## Na5LiS6 (Amm2), +1.6% biaxial strain in the (010) plane
PBEsol results
me*: 0.35 m_0

## SiGe5N8 (Pm), +0.75% uniaxial strain parallel to [001]
PBEsol results
remark: without LO-TO splitting
ω_max(Γ): 931 cm⁻¹

## TaNb6N7 (P-6m2), -1.2% equibiaxial strain in (0001)
MACE-MPA-0 (machine-learned potential) results
mean atomic volume: 10.7 Å³/atom

## Hg3AsSe4I, isolated sheet, biaxial in-plane strain ε = +2%
PBEsol results
mean nearest-neighbour (NN) spacing: 2.562 Å
geometric thickness (center to center of the outermost atoms): 3.426 Å
shortest center-to-vertex distance in the I coordination polyhedron: 3.055 Å
longest I–X distance (X = first-shell neighbor): 3.055 Å